Hf₆CuGa₂ in P6̄2m, no. 189 | r2SCAN meta-GGA | cell volume per atom 19.4 A^3/atom
LiSc₂Si₂ in P4/mbm, no. 127 | r2SCAN meta-GGA | bulk modulus K 80 GPa
GdYN₂ in R3̄m, no. 166 | r2SCAN meta-GGA (remark: the magnetic order is undecided) | largest atom-resolved magnetic moment 6.92 μB | saturation magnetic polarisation Js 1.36 T | absolute spin polarisation at the Fermi level 100 % | FM stabilisation energy against the most favourable competing order 0.0 meV per magnetic atom
Sr₂LaOsO₆ in P1̄, no. 2 | r2SCAN meta-GGA | cell volume per atom 14.7 A^3/atom